DFT results

Co$_2$Cu [#164], (0001) plane strained biaxially by +2%, remaining dimensions unchanged by GGA-PBEsol => magnetic moment 1.07 μB/atom
Nd2O2Se [P-3m1] by GGA-PBE => magnetic moment 1.20 μB/atom
Ba2MnNiO6 [P4/mmm] by SCAN => magnetic moment 0.52 μB/atom
La2Mn2N3Cl3 [P-6m2] by GGA-PBEsol => magnetic moment 0.74 μB/atom
CrGeTe$_2$ [#58], (001) biaxial strain, ε = +1.6% by GGA-PBE => magnetic moment 1.00 μB/atom
ThCo$_2$Sn$_2$ [#129], AFM stacking of FM (110) layers by GGA-PBEsol => magnetic moment 0.13 μB/atom
TaCr4C5 [R-3m], spins ferromagnetic by GGA-PBE => magnetic moment 0.51 μB/atom
Co$_2$NiIn [#139], (001) biaxial strain, ε = +2.4% by GGA-PBE => magnetic moment 0.78 μB/atom